We ran r2SCAN on monoclinic Hf<sub>2</sub>Ti<sub>3</sub>Ge<sub>4</sub> (P2<sub>1</sub>/c) and found that its crystallographic density D<sub>x</sub> is 8.70 g/cm3, its energy above the lowest-energy combination of other phases is -58 meV per atom, its cohesive energy E<sub>c</sub> is 5.52 eV atom⁻¹ and its electronic density of states at the Fermi level N(E<sub>F</sub>) is 0.60 per eV per atom.
We ran r2SCAN on DyPd5Ge (P4/mmm, tetragonal) and found that its crystallographic density D<sub>x</sub> is 10.91 g/cm3, its energy above the lowest-energy combination of other phases is -24 meV per atom and its electronic density of states at the Fermi level N(E<sub>F</sub>) is 0.14 per eV per atom.
When monoclinic LaYO<sub>2</sub>(O<sub>2</sub>) (P2<sub>1</sub>/m) is calculated with r2SCAN, the crystallographic density D<sub>x</sub> is 5.76 g/cm3, the energy above the lowest-energy combination of other phases is 80 meV per atom and the cohesive energy E<sub>c</sub> is 6.34 eV atom⁻¹.
When weberite-type La<sub>3</sub>TaO<sub>7</sub> is calculated with r2SCAN, the crystallographic density D<sub>x</sub> is 7.14 g/cm3, the energy above the lowest-energy combination of other phases is -52 meV per atom and the cohesive energy E<sub>c</sub> is 7.25 eV atom⁻¹.
When monoclinic NiFe<sub>2</sub>Se<sub>4</sub> (C2/m) is calculated with r2SCAN, the crystallographic density D<sub>x</sub> is 6.25 g/cm3, the energy above the lowest-energy combination of other phases is 98 meV per atom, the cohesive energy E<sub>c</sub> is 3.75 eV atom⁻¹ and the electronic density of states at the Fermi level N(E<sub>F</sub>) is 0.36 per eV per atom.
We ran r2SCAN on orthorhombic NdNiGa<sub>2</sub> (Cmmm) and found that its crystallographic density D<sub>x</sub> is 7.53 g/cm3, its energy above the lowest-energy combination of other phases is -19 meV per atom and its electronic density of states at the Fermi level N(E<sub>F</sub>) is 0.56 per eV per atom.
When tetragonal Nb<sub>2</sub>W<sub>3</sub>Mo<sub>4</sub> (I4/mmm) is calculated with r2SCAN, the crystallographic density D<sub>x</sub> is 12.78 g/cm3, the energy above the lowest-energy combination of other phases is 11 meV per atom, the cohesive energy E<sub>c</sub> is 6.67 eV atom⁻¹ and the electronic density of states at the Fermi level N(E<sub>F</sub>) is 0.51 per eV per atom.
When monoclinic Al<sub>2</sub>V<sub>4</sub>O<sub>9</sub> (C2/c) is calculated with r2SCAN+U, the crystallographic density D<sub>x</sub> is 4.63 g/cm3 and the energy above the lowest-energy combination of other phases is 30 meV per atom.
When tetragonal Fe<sub>3</sub>Zn<sub>2</sub> (I4/mmm) is calculated with r2SCAN, the crystallographic density D<sub>x</sub> is 7.87 g/cm3, the energy above the lowest-energy combination of other phases is 59 meV per atom, the cohesive energy E<sub>c</sub> is 3.35 eV atom⁻¹ and the electronic density of states at the Fermi level N(E<sub>F</sub>) is 0.71 per eV per atom.
When monoclinic BaSr(O<sub>2</sub>)<sub>2</sub> (C2/m) is calculated with r2SCAN, the crystallographic density D<sub>x</sub> is 4.98 g/cm3 and the energy above the lowest-energy combination of other phases is 40 meV per atom.
We ran r2SCAN+rVV10 on CdAlSbS (Pca21) and found that its crystallographic density D<sub>x</sub> is 4.56 g/cm3, its energy above the lowest-energy combination of other phases is 47 meV per atom and its cohesive energy E<sub>c</sub> is 3.27 eV atom⁻¹.
We ran r2SCAN+rVV10 on Nb3As5O15 (Pnc2) and found that its crystallographic density D<sub>x</sub> is 4.80 g/cm3, its energy above the lowest-energy combination of other phases is 117 meV per atom and its cohesive energy E<sub>c</sub> is 5.33 eV atom⁻¹.
When orthorhombic CaGaO(BO<sub>3</sub>) (Ccc2) is calculated with r2SCAN, the crystallographic density D<sub>x</sub> is 3.26 g/cm3, the energy above the lowest-energy combination of other phases is 10 meV per atom and the cohesive energy E<sub>c</sub> is 5.92 eV atom⁻¹.
We ran r2SCAN on La2Mn2O3Se2 (I4/mmm) and found that its crystallographic density D<sub>x</sub> is 6.09 g/cm3, its energy above the lowest-energy combination of other phases is -5 meV per atom and its cohesive energy E<sub>c</sub> is 5.64 eV atom⁻¹.
We ran r2SCAN on Bi7O6F9 (Aem2) and found that its crystallographic density D<sub>x</sub> is 8.32 g/cm3, its energy above the lowest-energy combination of other phases is 50 meV per atom and its cohesive energy E<sub>c</sub> is 3.89 eV atom⁻¹.
We ran r2SCAN on monoclinic Ti<sub>2</sub>MoC<sub>2</sub> (C2/m) and found that its crystallographic density D<sub>x</sub> is 6.06 g/cm3, its energy above the lowest-energy combination of other phases is 126 meV per atom, its cohesive energy E<sub>c</sub> is 6.70 eV atom⁻¹ and its electronic density of states at the Fermi level N(E<sub>F</sub>) is 0.51 per eV per atom.
We ran r2SCAN on hexagonal Ta<sub>2</sub>Ni<sub>3</sub>Ge (P6<sub>3</sub>/mmc) and found that its crystallographic density D<sub>x</sub> is 12.80 g/cm3, its energy above the lowest-energy combination of other phases is 27 meV per atom, its cohesive energy E<sub>c</sub> is 5.99 eV atom⁻¹ and its electronic density of states at the Fermi level N(E<sub>F</sub>) is 0.51 per eV per atom.
When trigonal Ba<sub>9</sub>Ca<sub>17</sub>PdO<sub>27</sub> (P3m1) is calculated with r2SCAN0, the crystallographic density D<sub>x</sub> is 4.80 g/cm3 and the energy above the lowest-energy combination of other phases is 124 meV per atom.
When orthorhombic BaCuScS<sub>3</sub> (Cmcm) is calculated with r2SCAN, the crystallographic density D<sub>x</sub> is 4.42 g/cm3, the energy above the lowest-energy combination of other phases is -67 meV per atom and the cohesive energy E<sub>c</sub> is 5.02 eV atom⁻¹.
When monoclinic AcSeBr (P2<sub>1</sub>/c) is calculated with r2SCAN+rVV10, the crystallographic density D<sub>x</sub> is 6.00 g/cm3, the energy above the lowest-energy combination of other phases is 29 meV per atom and the cohesive energy E<sub>c</sub> is 5.02 eV atom⁻¹.
We ran r2SCAN on hexagonal Ni<sub>2</sub>Ta<sub>9</sub>S<sub>6</sub> (P-62m) and found that its crystallographic density D<sub>x</sub> is 10.66 g/cm3, its energy above the lowest-energy combination of other phases is -23 meV per atom, its cohesive energy E<sub>c</sub> is 6.65 eV atom⁻¹ and its electronic density of states at the Fermi level N(E<sub>F</sub>) is 0.33 per eV per atom.
When trigonal MgCd<sub>4</sub>Te<sub>5</sub> (P3m1) is calculated with r2SCAN+rVV10, the crystallographic density D<sub>x</sub> is 5.37 g/cm3, the energy above the lowest-energy combination of other phases is 3 meV per atom and the cohesive energy E<sub>c</sub> is 2.58 eV atom⁻¹.
When orthorhombic Pt<sub>2</sub>MnSi (Pnma) is calculated with r2SCAN, the crystallographic density D<sub>x</sub> is 12.90 g/cm3, the energy above the lowest-energy combination of other phases is 61 meV per atom, the cohesive energy E<sub>c</sub> is 5.48 eV atom⁻¹ and the electronic density of states at the Fermi level N(E<sub>F</sub>) is 0.31 per eV per atom.
When orthorhombic TiAu<sub>3</sub> (Pmmn) is calculated with r2SCAN, the crystallographic density D<sub>x</sub> is 15.65 g/cm3, the energy above the lowest-energy combination of other phases is 17 meV per atom, the cohesive energy E<sub>c</sub> is 4.10 eV atom⁻¹ and the electronic density of states at the Fermi level N(E<sub>F</sub>) is 0.33 per eV per atom.
We ran r2SCAN+rVV10 on orthorhombic Bi<sub>3</sub>AuSe<sub>2</sub> (Cmmm) and found that its crystallographic density D<sub>x</sub> is 10.09 g/cm3, its energy above the lowest-energy combination of other phases is 55 meV per atom, its cohesive energy E<sub>c</sub> is 3.00 eV atom⁻¹ and its electronic density of states at the Fermi level N(E<sub>F</sub>) is 0.31 per eV per atom.
We ran r2SCAN on Nb4CoGe (P4/mcc) and found that its crystallographic density D<sub>x</sub> is 8.53 g/cm3, its energy above the lowest-energy combination of other phases is 34 meV per atom, its cohesive energy E<sub>c</sub> is 5.99 eV atom⁻¹ and its electronic density of states at the Fermi level N(E<sub>F</sub>) is 0.81 per eV per atom.
We ran r2SCAN+rVV10 on monoclinic Cu<sub>2</sub>ZnSnTe<sub>3</sub>Se (Cm) and found that its crystallographic density D<sub>x</sub> is 5.99 g/cm3, its energy above the lowest-energy combination of other phases is 42 meV per atom and its cohesive energy E<sub>c</sub> is 3.24 eV atom⁻¹.
When tetragonal La<sub>4</sub>AsTe<sub>7</sub> (P-4m2) is calculated with r2SCAN, the crystallographic density D<sub>x</sub> is 6.72 g/cm3, the energy above the lowest-energy combination of other phases is 22 meV per atom, the cohesive energy E<sub>c</sub> is 4.46 eV atom⁻¹ and the electronic density of states at the Fermi level N(E<sub>F</sub>) is 0.15 per eV per atom.
When orthorhombic Rb<sub>3</sub>AgSi<sub>4</sub> (Pmmn) is calculated with r2SCAN, the crystallographic density D<sub>x</sub> is 3.07 g/cm3, the energy above the lowest-energy combination of other phases is -19 meV per atom and the cohesive energy E<sub>c</sub> is 3.09 eV atom⁻¹.
We ran HSE06 on monoclinic neodymium orthoantimonate (NdSbO<sub>4</sub>) (P2<sub>1</sub>/c) and found that its crystallographic density D<sub>x</sub> is 6.89 g/cm3 and its energy above the lowest-energy combination of other phases is -54 meV per atom.
We ran r2SCAN on monoclinic V<sub>15</sub>WP<sub>64</sub> (C2) and found that its crystallographic density D<sub>x</sub> is 3.68 g/cm3, its energy above the lowest-energy combination of other phases is 0 meV per atom and its cohesive energy E<sub>c</sub> is 4.12 eV atom⁻¹.
We ran vdW-DF-cx on monoclinic Nb<sub>2</sub>PdTe<sub>6</sub> (C2/m) and found that its crystallographic density D<sub>x</sub> is 7.50 g/cm3, its energy above the lowest-energy combination of other phases is 25 meV per atom and its electronic density of states at the Fermi level N(E<sub>F</sub>) is 0.23 per eV per atom.